vacant O site near the boundary between non-crystalline La2O3 and non-crystalline SiO2, 4.4 Å into the amorphous SiO2 from interface 1, at a site bonded to 2 Si by DFT-HSE06 (remark: one site in one model; this method missed its lab check) → isotropic Si-29 hyperfine coupling constant of the atom with the largest spin density, charge state +1 -1146.6 MHz
V_Si close to the interface of Si grown pseudomorphically on Si0.75Ge0.25(001), 7.6 Å into the Si0.75Ge0.25 from interface 1, at a site bonded to 1 Ge + 3 Si by DFT-HSE06 (remark: one site in one model; this method missed its lab check) → isotropic Si-29 hyperfine coupling constant of the atom with the largest spin density, charge state -1 -136.7 MHz
P at the Si site with added H near the SiO2/Si(001) interface, interface structure 3, 0.3 Å into the Si from interface 1 by DFT-HSE06 (remark: one site in one model; this method missed its lab check) → isotropic Si-29 hyperfine coupling constant of the atom with the largest spin density, charge state +1 -187.1 MHz
N vacancy near the interface of SiO2 on Si3N4 (model 2), 6.3 Å into the amorphous Si3N4 from interface 2, at a site bonded to 3 Si by DFT-HSE06 (remark: one site in one model; this method missed its lab check) → isotropic Si-29 hyperfine coupling constant of the atom with the largest spin density, charge state +2 -1107.4 MHz
substitutional As_Si near the interface of Si4O5N2 with an Si(001) substrate, 1.6 Å into the amorphous Si4O5N2 from interface 2, at a site bonded to 1 N + 3 O by DFT-HSE06 (remark: one site in one model; this method missed its lab check) → isotropic Si-29 hyperfine coupling constant of the atom with the largest spin density, charge state 0 -420.8 MHz
H interstitial near the HfO2–Si(001) interface, 0.2 Å into the Si from interface 1, the upper (001) face of Si against HfO2, bonded to 1 O at charge +1, bonded to 2 Hf at charge -1 by DFT-HSE06 (remark: one site in one model; its rebonding leaves an atom further out short of a bond; this method missed its lab check) → isotropic Si-29 hyperfine coupling constant of the atom with the largest spin density, charge state 0 -202.1 MHz
As on Si's site near the interface of SiO2 on Si0.75Ge0.25(001) strained to Si, 1.2 Å into the amorphous SiO2 from interface 1, at a site bonded to 4 O by DFT-HSE06 (remark: one site in one model; this method missed its lab check) → isotropic Si-29 hyperfine coupling constant of the atom with the largest spin density, charge state 0 -578.1 MHz
an O vacancy near the interface of orthorhombic HfO2(100) on amorphous SiO2, 4.4 Å into the amorphous SiO2 from interface 1, at a site bonded to 2 Si by DFT-HSE06 (remark: one site in one model; this method missed its lab check) → isotropic Si-29 hyperfine coupling constant of the atom with the largest spin density, charge state +1 -1063.1 MHz
near-interface O vacancy in Al2SiO5/GaN(0001), 2.6 Å into the amorphous Al2SiO5 from interface 1, the Ga face, (0001), of GaN against Al2SiO5, at a site bonded to 2 Si by DFT-HSE06 (remark: one site in one model; this method missed its lab check) → isotropic Si-29 hyperfine coupling constant of the atom with the largest spin density, charge state +1 -1277.4 MHz
O vacancy with added F near the interface of SiO2 on the (11-20) face of 4H-SiC, 0.6 Å into the amorphous SiO2 from interface 1 by DFT-HSE06 (remark: one site in one model; this method missed its lab check) → isotropic Si-29 hyperfine coupling constant of the atom with the largest spin density, charge state 0 -614.0 MHz
Si vacancy near the interface of a HfO2/SiO2 stack on Si(001), 3.0 Å into the Si from interface 1, the upper (001) face of Si against SiO2, at a site bonded to 4 Si by DFT-HSE06 (remark: one site in one model; this method missed its lab check) → isotropic Si-29 hyperfine coupling constant of the atom with the largest spin density, charge state -1 -318.3 MHz
an O vacancy with added F near the interface of SiO2 on relaxed Si0.25Ge0.75(001), 0.0 Å into the amorphous SiO2 from interface 1 by DFT-HSE06 (remark: one site in one model; its depth differs with its charge; this method missed its lab check) → isotropic Si-29 hyperfine coupling constant of the atom with the largest spin density, charge state 0 -366.8 MHz